Computed values

We ran HSE06 on orthorhombic AlInScSn (Pmmm) and found that its lowest Γ-point phonon frequency excluding acoustic modes (imaginary reported as negative) is 34.21 cm⁻¹.

We ran r2SCAN on tetragonal CsF₄TlZn (I4mm) (+2% [001] uniaxial strain) and found that its lowest Γ-point phonon frequency excluding acoustic modes (imaginary reported as negative) is 35.17 cm⁻¹, its one-third of the trace of the high-frequency dielectric tensor is 2.753, its mean long-wavelength refractive index is 1.659 and its extraordinary minus ordinary refractive index is -0.045.

When tetragonal Ca₄LaMg (P4/mmm) is calculated with LDA (remark: doubtful), the electronic density of states near the Fermi level (within about 0.2 eV) is 1.549 states/eV per atom.

We ran LDA on Nb2VAl3 (C2/m) and found that its calculated VBM–CBM gap is 0.00 eV.

When CdAg5 (F-43m) is calculated with PBEsol, the electronic density of states near the Fermi level (within about 0.2 eV) is 0.354 states/eV per atom.

We ran PET-OMAD-S (machine-learned potential) on Ca2PbTe3 (P-3m1) (remark: without LO-TO splitting) and found that its maximum zone-center phonon frequency (no LO-TO splitting) is 214 cm⁻¹.

When orthorhombic Cu₂S₃Si (Cmc2₁) is calculated with r2SCAN, the a-axis lattice constant is 10.91 Å, the cell parameter along the b axis is 6.352 Å, the length of lattice vector c is 6.042 Å, the density is 3.987 g/cm^3, the average nearest-neighbor distance is 2.172 Å and the minimum first-shell distance around Cu is 2.268 Å. In experiments on it, a = 3.684, c = 6.004 Å (high-temperature form, 298 K, on the paper's own axes) and the density is 3.81 g/cm³ (high-temperature form).

We ran LDA on h-BN (P63/mmc) (+1% uniaxial strain along [11-20], other dimensions held) and found that its calculated VBM–CBM gap is 3.96 eV. Experiment gives unstrained BN (hexagonal, P63/mmc) a band gap of 6.4 eV (approximate).